Simulation summary

clean rhenium (0001) surface, ordered monolayer of the carboxylic acid C19H38O2 (R-COOH → RCOO* + ½ H2, R = octadecyl); r2SCAN+rVV10 on rev-vdW-DF2 geometries (remark: not checked against measurements; a small difference, which magnifies errors); incremental reaction energy per added molecule (3.81 → 4.36 nm⁻², negative if exothermic) -3.0 eV; incremental reaction energy per added molecule (4.36 → 5.08 nm⁻², negative if exothermic) -2.8 eV
hydroxylated m-HfO₂(1̄11) with 2.3 terminal OH, 2.3 bridging OH and 2.3 H₂O per nm², C atom (in C5H7O2; bonded to 3 H and C; C-C 1.49 Å) of reacted acetylacetone (enol) (split into C5H7O2 (on Hf) and H (on O)), adsorbed at an areal density of 0.76/nm²; HSE06 ΔSCF on r2SCAN+rVV10 geometries (remark: its lab check passed, but had no case like this; other products may be lower); binding energy E_b of the carbon 1s level with respect to the vacuum level of the surface without adsorbates (calibrated to one measured line) 289.61 eV
alpha-GaN, iron substitutional on gallium complexed with the nitrogen vacancy (FeGa–VN), total magnetic moment 5 μB for q = +3 and 4 μB for q = +2, metastable configuration at q = +3; hybrid DFT (HSE06) (remark: one charge would lose its carrier to a band; such barriers missed their lab check, and real ones can be far lower); classical barrier to hole trapping by the defect in charge state +2, from configuration-coordinate curves 0.16 eV; activation barrier for capture of a hole at charge +2, Marcus model 0.16 eV
trigonal N1 Ta2 (P3̄m1), freestanding 2.94-nm-thick (0001)-oriented thin film, [112̄0] transport at 300 K, 18 atomic layers, two Ta-terminated surfaces with an as-cut outer Ta–N interlayer distance of 1.26 Å; DFT (r2SCAN) (remark: not checked against measurements); ballistic Landauer conductance per width 21.0 G₀/nm; ballistic electrical conductance divided by cross-section area 0.555 ×10¹⁵ S/m²; bulk-normalized ballistic conductance per area 0.789; bulk-normalized conductivity (CRTA, same τ as bulk) 0.573
the reaction ZrCp2Cl* → ZrCpCl* + (Cp)* on Si-terminated ZrSi2(021) (axes c < a < b); rev-vdW-DF2 (remark: this method missed its lab check; DFT didn't follow the whole path); E_a from the adsorbed reactant 1.05 eV
the aqueous equilibrium [Sn(NH2OH)(H2O)4]²⁺ ⇌ [Sn(NH2OH)(OH)(H2O)2]⁺ + H2O + H⁺, ligand, in any protonation state: hydroxylamine; PBE0-D3(BJ)/SMD//B3LYP-D4 with no outer waters and a literature proton hydration energy (remark: the same calculation in ωB97M-V/SMD missed its lab check; the method's mean absolute error on like measurements is 4.1 log units); pK_a at 25 °C 0.1
reaction SiH3N(CH3)2* → N(CH3)2* + SiH3* on Si-terminated PtSi(011) (axes b < a < c) precovered with 5.1 F per nm², lateral cell area: 1.58 nm²; rev-vdW-DF2 (remark: this method missed its lab check on clean surfaces' barriers; the surface itself rearranges; the layer rearranges into a higher form than its reference, and a lower one may exist); E_a from the adsorbed reactant 0.89 eV
F in-diffusion at Ni/Si-terminated NiSi(010), axes b < a < c, the most weakly bound atom of an adsorbed layer of 10.4 F atoms/nm² (6 per cell), with the others left on the surface, from its most stable site on the surface to that up to 2.15 Å deep; rev-vdW-DF2 (remark: not checked against measurements; metastable, as a structure with a displaced host atom lies lower; the saddle leads to a state with a displaced host atom); pre-exponential factor k_0 of the rate coefficient at 300 °C 5.6e+12 s⁻¹
cubic Mo (Im3̄m), Ir_Mo at a ⟨100⟩-type edge dislocation, dislocation with b = ⟨100⟩ lying along ⟨011⟩ in the (011) slip plane, defect–image distance 8.9 Å along the line; RPBE on PBEsol geometries (remark: the same calculation in r2SCAN missed its lab check in other metals); binding energy to the dislocation (positive = attractive) 1.37 eV
Ni3Si (Pm-3m), Mn migration by the interstitial mechanism; DFT (r2SCAN); QTAIM (Bader) net atomic charge of Mn at the saddle point 0.23 e; local magnetic moment on Mn in the transition state 2.63 μB; saddle-point relaxation volume 22.4 Å3; closest Mn-Ni contact in the saddle-point configuration 2.11 angstrom; closest Mn-Si contact in the saddle-point configuration 2.24 angstrom
the gas-phase ligand exchange TaBr5 + Al(N(CH3)2)3 → Ta(N(CH3)2)Br4 + Al(N(CH3)2)2Br; ωB97M-V//ωB97X-D3(BJ); Eckart tunneling coefficient of the highest-lying transition state at 100 °C 1; Eckart tunneling coefficient of the highest-lying transition state at 200 °C 1; Eckart tunneling coefficient of the highest-lying transition state at 300 °C 1; Eckart tunneling coefficient of the highest-lying transition state at 400 °C 1
amorphous In-Ga oxide (In:Ga = 1:5), O atom (bonded to 1 In and 2 Ga; 3.73 Å from the defect) at interstitial H (charge -1; as a hydroxyl; nearest metals Ga at 2.3 Å, Ga at 2.7 Å, Ga at 2.7 Å, Ga at 2.7 Å and In at 2.8 Å); DFT (r2SCAN) (remark: not checked against measurements; a learned potential made the glass; metals trap two of the electrons, and in HSE06 such forms are almost never as stable as charge +1; includes a lasting rearrangement of the glass; without the cell's charged background, about 0.2 eV higher per unit of positive charge; with the core hole its sign may differ); O 1s binding energy shift in the initial-state approximation, relative to the O mean in the pristine film -0.27 eV; defect-induced initial-state shift in the O 1s binding energy of the same atom 0.01 eV
hydroxylated alpha-phase Al₂O₃ (0001) with 15.3 × 10¹⁴ bridging OH groups per cm², C atom (in C10H24N3W; bonded to 3 H and N; one of 2 alike) of the adsorbed product of the step O-H* + W(NtBu)2(NMe2)2 → O-W(NtBu)2(NMe2)* + HNMe2, adsorbed at an areal density of 0.73/nm²; HSE06 ΔSCF on r2SCAN+rVV10 geometries (remark: its lab check passed, but had no case like this; the product may have lower forms); binding energy E_b of the carbon 1s level with respect to the vacuum level of the surface without adsorbates (calibrated to one measured line) 289.47 eV
β-Si₃N₄ (P6₃/m), mercury substitutional on silicon (HgSi), charge 0, spin 1, about Cs symmetry, nucleus: Si with 4 N at 1.71 to 1.74 Å, 4.19 Å from the atom with the most spin, mean of 2 alike; r2SCAN on HSE06 geometries; net unpaired spin inside the atomic Voronoi polyhedron -0.002 electrons
α-quartz GeO2 (P3121), Au on Ge's site, in the growth that favours it most, with chemical potentials relative to the elements of 0 eV for Au and -3.08 eV for Ge; r2SCAN with HSE06 band edges (remark: not converged with the cell's size; not checked against measurements); formation energy in the +2 charge state with the Fermi level at the valence band maximum 2.42 eV
an extra Mo atom in amorphous Ta3N5, charge +2, Fermi level at mid-gap, mean over cells' lowest sites; DFT (r2SCAN) (remark: not checked against measurements; a learned potential made the glass); heat of solution relative to bulk Mo -1.47 eV; solution energy relative to a free Mo atom -7.09 eV